DFT results

| crystal | symmetry | case | theory | result |
|---|---|---|---|---|
| Mn2Co3Ge | P-3m1 | - | LDA | density of states within about 0.4 eV of the Fermi level 0.644 states/eV per atom; spin polarisation near the Fermi level 45.93 %; largest spin moment on one atom 2.822 μB |
| BaSrPt₈B₂ | P6/mmm | Ga incorporated on the B sublattice, 1 in 6 | PBEsol | density of states within about 0.4 eV of the Fermi level 0.509 states/eV per atom |
| Mn4CoPd2Ni | I4/mmm | - | WC | density of states within about 0.4 eV of the Fermi level 0.583 states/eV per atom; spin polarisation near the Fermi level -3.71 %; largest spin moment on one atom 3.578 μB |
| TiTa₂NbC₄ | P4mm | Sc incorporated on the Ta sublattice (site 1 of 2), 1 in 8 | HSE06 | density of states within about 0.4 eV of the Fermi level 0.239 states/eV per atom |